Formula	Symmetry	System	Theory	Remark	Result
amorphous InGaZnO_x (In/Ga/Zn molar ratio 3/2/1)	-	O atom (neighbours Ga at 1.91 Å (which has 5 O), In at 2.10 Å (6 O), In at 2.18 Å (6 O), In at 2.20 Å (6 O)), melt-quench model no. 5, without defects, 1 eV smearing, energy calibration from the experimental ZnO peak position	r2SCAN with a full core hole	not checked against measurements; a learned potential made the glass	peak cross-section of the O K-edge absorption (1st of 3 peaks) 1.11 Mb; peak cross-section of the O K-edge absorption (2nd of 3 peaks) 0.89 Mb; peak cross-section of the O K-edge absorption (3rd of 3 peaks) 0.71 Mb
the gas-phase ligand exchange Ir(acac)(cod) + Al(CH3)3 → Ir(CH3)(cod) + Al(acac)(CH3)2	-	acac: acetylacetonate, cod: 1,5-cyclooctadiene	ωB97M-V//ωB97X-D3(BJ)	-	Eckart tunneling factor at the highest transition state (100 °C) 1; Eckart tunneling factor at the highest transition state (200 °C) 1; Eckart tunneling factor at the highest transition state (300 °C) 1; Eckart tunneling factor at the highest transition state (400 °C) 1
4H-SiC	-	N_C-O_C associate, hexagonal and quasi-cubic C sites, net spin 1 μB at charge 0 and 0 μB at charge -1, metastable configuration at charge -1	HISS	one charge is never the lowest (negative U); such barriers missed their lab check, and real ones can be far lower	classical capture barrier from the configuration-coordinate curves (electron capture at charge 0) 0.10 eV; Marcus capture barrier (electron capture at charge 0) 0.11 eV; Marcus capture barrier (hole capture at charge -1) 2.43 eV
clean wz-ZnO(10-10) surface	-	ordered monolayer of the amine C6H7N (R-NH2 → RNH2*, R = phenyl), 2-molecule cell, 3.98 molecules/nm²	rev-vdW-DF2	this kind of calculation missed its lab check; such changes were mostly too negative	change in work function on coating (the step in the vacuum level, with no band bending) -1.92 eV
monoclinic HfO2(001)/amorphous SiO2 stack	-	O atom (bonded to 4 Hf at 2.08 to 2.29 Å; 2.5 Å from the defect's centre; 2.5 Å into the monoclinic HfO2 from the interface) at an O vacancy (charge 0; 3.4 Å into the monoclinic HfO2 from the interface) in a stack	HSE06	one small model of the interface	intrinsic-atomic-orbital (IAO) charge of O (ground state) -0.76 e
SrZrO3 (perovskite, 8 f.u.) with 1 Zn-for-Zr and 2 Ta-for-Zr substitutions	-	zero-stress geometry in P-1, lowest-energy atomic arrangement found, axes chosen so that apc ≤ bpc ≤ cpc	LDA	the same calculation in PBEsol on the r2SCAN+rVV10 structure missed its lab check	optical permittivity along a 4.72; optical permittivity along b 4.70; optical permittivity along c 4.71
α-cristobalite SiO2 (101) with a trimethylsiloxy grafting density of 2.4 nm⁻² and a surface OH density of 2.4 nm⁻²	-	N atom (in a molecule with no bond to the surface; bonded to 2 H and C; accepting an H bond from O, donating 2 H bonds to O) of intact adsorbed (3-aminopropyl)triethoxysilane, surface coverage 0.61 nm⁻²	PBEsol ΔSCF on r2SCAN+rVV10 geometries	its lab check passed, but had no case like this; one of several forms of this termination	core-level N 1s binding energy (from the vacuum level of the adsorbate-free surface, calibrated to one measured line) 403.91 eV
surface reaction WCl5(ads) + AlH3(ads) → AlH3Cl(ads) + WCl4(ads) on W(110)	-	-	harmonic transition-state theory on optB88-vdW//rev-vdW-DF2	the same calculation in rev-vdW-DF2 missed its lab check on barriers; close to its periodic image, so may depend on the cell's size; only an estimate, as no saddle converged	log10 of the forward rate constant in s⁻¹ (200 °C, per site at unit coverages) 11.0; log10 of the forward rate constant in s⁻¹ (300 °C, per site at unit coverages) 11.2; log10 of the forward rate constant in s⁻¹ (400 °C, per site at unit coverages) 11.3; log10 of the backward rate constant in s⁻¹ (300 °C, per site at unit coverages) 4.0
a-In-Ga-O (cation ratio In:Ga = 1:1)	-	In atom (bonded to 5 O at 2.11 to 2.21 Å), undefected host, quenched structure no. 8	r2SCAN	such values missed their lab check, which had only other elements; a learned potential made the glass	quadrupole coupling C_Q of ¹¹⁵In 118 MHz; field-gradient asymmetry η 0.51
Ga2O3	R-3c	corundum phase, under uniaxial tensile stress in the [0001] direction	HSE06 on r2SCAN geometries	past the first instability in r2SCAN; on a coarse k-mesh that may miss the band edges	band gap (at r2SCAN's highest stress) 2.04 eV
amorphous InGaZnO4 with 6.9 OH per nm²	-	band of the skeletal bend at C bonded to three C and N (mixed with the skeletal bend at SiH2 bonded to N and O; the 3rd highest in wavenumber of 3 such; one mode per cell) at the reacting site before the step O-SiH2(NHtBu)* + H2O → O-SiH2(OH)* + tBuNH2 (earlier: SiH2(NHtBu)2 binds at O-H and loses NHtBu as tBuNH2), 1.2 nm² cell	PBEsol	not checked against measurements; one small patch, and a learned potential made the glass; rough, from few k-points	infrared intensity (per cell, summed over both in-plane directions) 13 km/mol
CoCl2···SiCl2 reactant complex on the gas-phase insertion pathway to Co(SiCl3)Cl	-	S = 3/2	PW6B95-D3(BJ)//ωB97X-D3(BJ)	not checked against measurements	enthalpy at 298 K relative to the separated reactants -132.1 kJ/mol
step SiH2Cl2* → SiH2Cl* + Cl* on EtCp-precovered NiSi(111) (Ni/Si termination, 1.9 EtCp nm⁻²)	-	slab area 1.54 × 10⁻¹⁴ cm² per cell	r2SCAN+rVV10//rev-vdW-DF2	not checked against measurements; an adsorbed state may be short-lived	reaction energy (each species adsorbed separately) -1.57 eV
the reaction Al(Me-amd)I2* → Al(Me-amd)I* + I* on Al/Ir-terminated IrAl(110)	-	Me-amd: N,N'-dimethylacetamidinate	r2SCAN+rVV10//rev-vdW-DF2	this method puts whole depositions too far uphill; an adsorbate has partly split	reaction energy (each species adsorbed separately) -0.71 eV
the intermediate in the aqueous oxidation of the Si-Si bond of SiH(NH2)2-SiH3 (a cluster model of silicon-rich nitride) by H2O2	-	3 further explicit waters, etchant at 1 mol/L, multistep oxidation; at this point: adduct	ωB97M-V/SMD//B3LYP-D4	-	Si-Si Wiberg bond order (bond to the leaving group) 0.92; intrinsic atomic orbital charge on the central Si 1.10 e; intrinsic atomic orbital charge on the leaving Si 0.31 e; Si-O Wiberg bond order (new bond) 0.51
zinc-blende ZnTe	-	point defect Br_Te	DD-RSH-CAM	spin-orbit coupling matters here, and is left out; this method missed its lab check	transition level above valence band (+1/-1) 2.19 eV; transition level below conduction band (+1/-1) 0.61 eV